First-principles data

* reaction Ti(CH3CH(CH3)O)(NH3)* → Ti(CH3CH(CH3)O)* + NH3* on N/Ti-terminated TiN(100): rev-vdW-DF2 Ti-N distance in the transition state (breaking bond) 2.71 Å, magnitude of the transition state's imaginary frequency (rigid slab) 143 cm-1, net Bader charge on the adsorbate in the transition state 0.23 e, zero-point correction to the forward barrier -0.01 eV